1. C2H6 adsorbed on the Al/Ni-terminated NiAl(110) surface: RPBE//rev-vdW-DF2 (remark: the same calculation in rev-vdW-DF2 missed its lab check) adsorption energy (negative values indicate binding) 0.10 eV, E_f (vs. CH4(g), H2(g)) 0.93 eV
2. molybdenum (Im-3m), freestanding NW (wire axis ∥ [100], D = 0.62 nm), 6 atoms/cell, 300 K, I ∥ wire axis: PBEsol + non-self-consistent spin-orbit coupling on rescaled r²SCAN geometries (remark: not checked against measurements; very sensitive to the Fermi level) ballistic conductance G_b 3.60 G₀, G_ballistic/A 0.950 ×10¹⁵ S/m², per-area ballistic conductance ratio (G/A)/(G/A)_bulk 0.733, conductivity ratio σ/σ_bulk assuming equal, constant relaxation times 0.375
3. originally pristine, bare β-phase Si3N4(10-10) surface with 3 O in place of 2 N at each of 2.3 locations per square nanometer, 1.32 nm² surface cell: RPBE//r²SCAN+rVV10 (remark: a rebuilt layer, which a real surface needn't reach) ΔV_vac relative to the unmodified surface, referenced to the bulk-like potential in the slab interior -0.20 eV
4. clean (100) surface of silicon with p(2×2) ordering of buckled dimers, C atom (bonded to 3 H and N; one of 8 alike) of intact adsorbed Sn(NMe2)4, adsorbed at a surface density of 0.85 × 10¹⁴ per cm²: r²SCAN ΔSCF on r²SCAN+rVV10 geometries (remark: its lab check passed, but had no case like this; at best metastable, as a reacted form is lower) C 1s binding energy (referenced to the vacuum level of the adsorbate-free surface, calibrated to one measured line) 290.25 eV
5. wurtzite AlN with 33.3% In on the cation sublattice, (0001) epitaxial film, -2% biaxial strain, alloy modeled by one Al32In16N48 SQS: r²SCAN+rVV10 mean Born effective charge of Al, ⊥ c 2.57 e, mean Born dynamical charge of Al along [0001] or [001] (c axis) 2.70 e, mean Born effective charge of In, ⊥ c 2.69 e, mean Born dynamical charge of In along [0001] or [001] (c axis) 2.85 e, mean Born effective charge of N, ⊥ c -2.61 e, mean Born dynamical charge of N along [0001] or [001] (c axis) -2.75 e
6. amorphous InGaZnO4, O atom (of a hydroxyl; neighbours Ga at 1.84 Å (which has 5 O), Zn at 2.00 Å (5 O); H at 0.995 Å; 1.0 Å from the defect) at interstitial H (charge -1; as a hydroxyl; nearest metals Zn at 2.3 Å, Ga at 2.5 Å, Zn at 2.8 Å, Ga at 2.9 Å and Ga at 3.2 Å): HSE06 ΔSCF on r²SCAN geometries (remark: a learned potential made the glass; it may ionize in a larger cell; metals trap two of the electrons, and in HSE06 such forms are almost never as stable as charge +1; includes a lasting rearrangement of the glass; without the cell's charged background, about 0.2 eV higher per unit of positive charge) O 1s core-level binding energy shift relative to the O average in the defect-free film 1.18 eV
7. clean ruthenium (0001) surface, reaction Hf(NMe2)4 → C8H23HfN4* + H* (by C-H scission; Hf(NMe2)4 = tetrakis(dimethylamido)hafnium) at a full inhibitor layer of trimethylamine (bound by NMe3 → C3H8N* + ½ H2; 3.2 per nm²), 1.57 nm² supercell, gas pressure 10 Pa: transition-state theory on rev-vdW-DF2//r²SCAN+rVV10 (remark: not checked against measurements; with estimated vibrations) Arrhenius parameter E_a for the rate constant from the adsorbed state at 250 °C 1.19 eV, decadic logarithm of the rate coefficient in s⁻¹ for reaction out of the adsorbed state at 250 °C -2.9, log10(k_rev/s⁻¹) at 250 °C 7.8, lg of the reactive collision probability at the surface at 250 °C -16.5
8. gaseous IrH2(MeCp): ωB97X-D3(BJ) electric dipole magnitude 3.43 D
9. HfF2(NH3)⁺ → HfF2⁺ + NH3 (gas phase): ωB97M-V//ωB97X-D3(BJ) (remark: not checked against measurements) dissociation energy at 0 K 2.60 eV
10. amorphous indium gallium oxide with an atomic In:Ga ratio of 3:1, O atom (neighbours In at 2.08 Å (which has 4 O), In at 2.09 Å (5 O), In at 2.63 Å (6 O); 3.28 Å from the defect) at an O vacancy (charge 0; the missing O was bonded to 3 In and 1 Ga; nearest metals In at 1.9 Å, In at 2.2 Å, In at 2.5 Å, Ga at 3.1 Å and Ga at 3.5 Å), spectral broadening 1 eV, measured ZnO peak used as the energy calibration standard: r²SCAN with a full core hole (remark: not checked against measurements; a learned potential made the glass; it may ionize in a larger cell; includes a lasting rearrangement of the glass) σ_peak (O K-edge absorption, 1st of 2 peaks) 0.65 Mb, O K-edge XANES peak height (absolute cross section, 2nd of 2 peaks) 0.72 Mb
11. GeAsSe (Pnna), C on Se's site: r²SCAN+rVV10 (remark: this charge state isn't settled) nearest-neighbor C-Ge distance (charge state +1) 1.94 angstrom, C dopant offset from the lattice site at q = +1 1.42 angstrom, nearest-neighbor C-Ge distance (charge state 0) 1.95 angstrom, C dopant offset from the lattice site at q = 0 1.27 angstrom, nearest-neighbor C-Ge distance (charge state -1) 1.96 angstrom, C dopant offset from the lattice site at q = -1 1.21 angstrom
12. amorphous In-Ga-Zn oxide (In:Ga:Zn = 4:2:3), In atom (bonded to 5 O at 2.04 to 2.26 Å), defect-free, quenched sample 1: r²SCAN with semicore states (remark: such values missed their lab check, which had only other elements; a learned potential made the glass) C_Q(¹¹⁵In) -346 MHz
13. adsorbate-free W(110), surface W atom (bonded to 10 W, and to Cl of the adsorbate; level with the adsorbate-free surface's top heavy atom; one of 3 alike) beside adsorbed atomic Cl, adsorbed at a surface density of 0.88 × 10¹⁴ per cm²: r²SCAN on r²SCAN+rVV10 geometries ground-state Bader charge of W 0.10 e, Bader charge on W in the core-hole state, including the charge of the hole -0.45 e, spread of the W 4f7/2 initial-state shifts across like atoms (highest minus lowest) 0.05 eV
14. polar Pca2₁ ZrO2 with cation-site fractions of 6.25% Al and 6.25% Ta, zero stress, single Zr28Al2Ta2O64 SQS, single domain, axis 1 ∥ long axis, axis 3 ∥ P (fluorite reference): LDA (remark: not checked against measurements) d33 piezoelectric coefficient -3.2 pm/V, d31 piezoelectric coefficient -2.7 pm/V, d32 piezoelectric coefficient -2.8 pm/V, d15 piezoelectric coefficient -3.2 pm/V, d24 piezoelectric coefficient 11.0 pm/V, effective thin-film piezoelectric constant d33,f, clamped in plane, along c -4.98 pm/V
15. amorphous In-Ga-Zn oxide (In:Ga:Zn = 1:2:1), O atom (neighbours Ga at 1.86 Å (which has 4 O), In at 2.13 Å (5 O), In at 2.23 Å (5 O), In at 2.31 Å (6 O); 2.62 Å from the defect) at an O vacancy (charge +2; the missing O was bonded to 1 In and 2 Ga; nearest metals Ga at 2.0 Å, In at 2.4 Å, Ga at 2.6 Å, Zn at 2.6 Å and In at 3.2 Å): r²SCAN with a full core hole (remark: such values missed their lab check; a learned potential made the glass; includes a lasting rearrangement of the glass) change in oxygen K-edge X-ray absorption onset energy from that of the same atom without the defect 0.51 eV, O K-edge absorption centroid shift relative to the same atom without the defect 0.22 eV
16. the aqueous cleavage of the Si-N bond of Si(NH2)(OH)2-NH2 (a cluster model of silicon nitride) by acid hydrolysis with H3O⁺, 3 further explicit waters, etchant at 1 mol/L, an alternative to the lowest path found, associative path: LC-ωPBE-D3(BJ)/SMD//B3LYP-D4 (remark: this method missed its lab check; ωB97M-V's Si-N barriers are far below those from measured etch rates) ΔG‡(25 °C, largest rise from reactants or any earlier minimum) 35.9 kJ/mol
17. amorphous HfO2 with 6.7 OH per 100 Å² of surface, tetrakis(dimethylamido)hafnium adsorbed on a full inhibitor layer of trimethoxy(propyl)silane (bound by Si(nPr)(OMe)3 + H* → SiC5H13O2* + CH4O; 2.5 per nm²), 1.19 nm² supercell: transition-state theory on optB88-vdW//r²SCAN+rVV10 (remark: not checked against measurements; one patch of a glass that a learned potential made; with estimated vibrations) 150 °C rate constant for desorption as the intact molecule, as log10(k/s⁻¹) 9.5, 250 °C rate constant for desorption as the intact molecule, as log10(k/s⁻¹) 11.4, 350 °C rate constant for desorption as the intact molecule, as log10(k/s⁻¹) 12.6
18. CH2CNHCH adsorbed on the Co/Si-terminated CoSi(100) surface: RPBE//rev-vdW-DF2 (remark: the same calculation in rev-vdW-DF2 missed its lab check) E_form (ref. CH4(g), NH3(g), H2(g)) 4.70 eV
19. gas-phase formation of Ti(OOH)F3 and HF from TiF4 and H2O2 by protonolysis: r²SCAN-D4//ωB97X-D3(BJ) (remark: the same calculation in ωB97M-V missed its lab check on transition metals' reaction enthalpies) reaction enthalpy ΔH_r (298 K) 17.3 kJ/mol
20. gas-phase reaction GeF4(SMe2) → GeF4 + Me2S: CCSD(T)//PBE0-D3(BJ) (remark: not checked against measurements) BDE at 298 K 35.5 kJ/mol
21. TiN(111), with a full layer of O in the places of the next N, and H on one O in three, reaction H2 → H* + H*, 0.93 nm² cell: r²SCAN+rVV10 (remark: not checked against measurements) reaction energy from the separated reactants to the adsorbed products 1.20 eV
22. amorphous In-Zn oxide (In:Zn = 2:1), O atom (bonded to 2 In and 2 Zn; 3.64 Å from the defect) at an O vacancy (charge 0; the missing O was bonded to 3 In and 1 Zn; nearest metals In at 1.7 Å, Zn at 1.8 Å, In at 2.2 Å, In at 3.0 Å and In at 3.3 Å): LAK on r²SCAN geometries (remark: such values missed their lab check; a learned potential made the glass; it may ionize in a larger cell) C_Q(¹⁷O) 1.88 MHz
23. alpha-phase Al2O3 with a clean exposed (0001) plane, ordered monolayer of the sulfonic acid C12H26O3S (R-SO3H → RSO3* + H*, R = dodecyl, H* on a surface anion): optB88-vdW on rev-vdW-DF2 geometries (remark: not checked against measurements; a small difference, which magnifies errors) grafting energy per additional molecule between grafting densities of 2.56 and 3.41 nm⁻² (negative = favourable) -4.7 eV, grafting energy per additional molecule between grafting densities of 3.41 and 5.11 nm⁻² (negative = favourable) -2.8 eV
24. the aqueous conversion of [Ru(C4H4O5)(H2O)4]⁺ (octahedral, doublet, ligand bound by 1 alcohol O and 1 carboxyl O, protonated at carboxyl O) to [Ru(C4H4O5)(H2O)3]⁺ (octahedral, doublet, ligand bound by 1 alcohol O and 2 carboxyl O, protonated at carboxyl O), balanced by liquid water; ligand, in any protonation state: L-malate: LC-ωPBE-D3(BJ)/SMD//B3LYP-D4 with no outer waters (remark: not checked against measurements) change in standard Gibbs free energy at 25 °C -2.2 kJ/mol
25. amorphous In-Ga-Zn oxide (In:Ga:Zn = 1:3:2), O atom (of a hydroxyl; neighbours Ga at 1.91 Å (which has 4 O), Zn at 2.02 Å (4 O), In at 2.53 Å (5 O); H at 0.975 Å; 0.98 Å from the defect) at interstitial H (charge +1; as a hydroxyl; nearest metals Ga at 2.4 Å, Zn at 2.5 Å, Ga at 2.9 Å, In at 3.0 Å and In at 3.0 Å): HSE06 ΔSCF on r²SCAN geometries (remark: a learned potential made the glass; without the cell's charged background, about 0.2 eV higher per unit of positive charge) O 1s core-level binding energy shift relative to the O average in the defect-free film 1.92 eV
26. Ta_Mo + H adatom pair in a suspended 2H-MoS2 monolayer: r²SCAN+rVV10 (remark: the carrier is lower when delocalised; the same atoms are lower as another defect; such values missed their lab check) ε(0/1+) − E_v -0.65 eV, E_c − ε(0/1+) 2.42 eV, charge-state transition energy E(+1/0) on the absolute vacuum scale -6.81 eV
27. reaction Ir(MeCp)(chd)* + O* → Ir(MeCp)* + cyclo[CH(O)CHCH2CH2CHCH]* on Ir(111), chd: 1,3-cyclohexadiene: optB88-vdW//rev-vdW-DF2 (remark: this method puts whole depositions too far uphill) energy change of the surface reaction, each species adsorbed on its own -2.48 eV
28. gas-phase reaction InH2Br → InH + HBr: PBE0-D3(BJ) (remark: not checked against measurements) Δ‡H at 298 K (one step) 163.3 kJ/mol, single-step entropy of activation, ΔS‡, at 298 K and 1 bar 8 J/(mol K)
29. additional Mg atom in organosilicate glass (SiCOH) containing one CH3 group for every three Si, defect charge 0, energetically preferred site of each cell, arithmetic mean over cells: HSE06 on r²SCAN geometries (remark: not checked against measurements; the glass is a bond-switching model) solution energy relative to an isolated Mg atom -0.62 eV
30. ordered Hf0.5Zr0.5O2 (Pc), Si-for-Hf substitution, polar orthorhombic phase, Hf and Zr in alternate (001) planes, charge +1, spin 1/2, about C1 symmetry, nucleus: Si with 4 O at 1.62 to 1.70 Å and 1 Zr at 2.94 Å, part of the defect, 3.3 Å from the atom with the most spin: r²SCAN on HSE06 geometries spin density integrated over the atom's Voronoi cell -0.001 electrons
31. initially clean Cu(111) after adsorption of 9.1 F atoms per nm², reaction 1/2 F2(g) → F(surface), 0.66 nm² surface cell: rev-vdW-DF2//r²SCAN+rVV10 (remark: r2SCAN+rVV10 missed its lab check) mean differential reaction energy over the range from zero to this coverage -2.72 eV, mean ΔE_rxn from 6.1 nm⁻² up to this coverage -2.55 eV
32. amorphous Ga2O3, Ga atom (bonded to 4 O; 3.48 Å from the defect) at interstitial H (charge -1; as H on metal; nearest metals Ga at 1.6 Å, Ga at 1.7 Å, Ga at 2.5 Å, Ga at 2.6 Å and Ga at 3.2 Å): LAK on r²SCAN geometries (remark: such values missed their lab check; a learned potential made the glass; usually not the lowest form at this charge; the sign means little, as η is near 1) C_Q (e²qQ/h) of ⁷¹Ga -10.0 MHz